DFT results

* MoN (P63/mmc): PBEsol density of states within about 0.4 eV of the Fermi level 0.419 states/eV per atom
* Hf2ReIr (Fm-3m), neutral Ir-on-Re antisite, 32-atom cell: PBEsol (remark: doubtful) density of states within about 0.4 eV of the Fermi level 0.356 states/eV per atom
* W2MoVS8 (Pmm2), neutral V-on-W antisite (site 1 of 2), 24-atom cell: PBE+D3(BJ) (remark: doubtful) density of states within about 0.4 eV of the Fermi level 0.359 states/eV per atom
* Au3 In1 (Pmmn, no. 59), cadmium dopant on an indium site (CdIn), 12.5% Cd-doped: revTPSS density of states within about 0.4 eV of the Fermi level 0.297 states/eV per atom
* Ag1 Co1 Cu2 (P3m1, no. 156): LDA density of states within about 0.4 eV of the Fermi level 0.784 states/eV per atom, spin polarisation near the Fermi level -53.31 %, largest spin moment on one atom 1.601 μB
* Ti2AlC MAX phase: PBEsol density of states within about 0.4 eV of the Fermi level 0.388 states/eV per atom
* ordered Hf0.6Zr0.4N (Immm, no. 71), neutral missing hafnium atom (VHf) (site 1 of 2), 30-atom supercell: PBEsol density of states within about 0.4 eV of the Fermi level 0.264 states/eV per atom
* Zr3CN (R-3): PBE density of states within about 0.4 eV of the Fermi level 0.607 states/eV per atom
* Co3 Ni2 Si10 (P-1, no. 2), copper dopant on a nickel site (CuNi), substitution level 1/4: PBEsol density of states within about 0.4 eV of the Fermi level 0.208 states/eV per atom
* In3 La1 (Pm-3m, no. 221), barium dopant on a lanthanum site (BaLa), substitution level 1/8: PBE density of states within about 0.4 eV of the Fermi level 0.489 states/eV per atom
* C3 Nb1 Ta2 (P-3m1, no. 164), neutral missing niobium atom (VNb), 24-atom supercell: WC density of states within about 0.4 eV of the Fermi level 0.283 states/eV per atom
* Al1 Cu6 Ir1 (P4/mmm, no. 123), nickel dopant on an iridium site (NiIr), substitution level 1/4: PBE density of states within about 0.4 eV of the Fermi level 0.374 states/eV per atom